{"compound": "Hf2Zr2NbC3N2", "space_group": "Imm2", "method": "r²SCAN", "volume [Å³ per atom]": 12.1}
{"compound": "ordered In0.5Al0.5N", "space_group": "Cm", "system": "uniaxially strained by +2.4% along [010]", "method": "GGA-PBE", "volume [Å³ per atom]": 13.3}
{"compound": "ordered Ta0.5Nb0.5P", "space_group": "Imm2", "method": "LDA", "volume [Å³ per atom]": 15.3}
{"compound": "CuAl4", "space_group": "R-3m", "method": "LDA", "volume [Å³ per atom]": 14.6}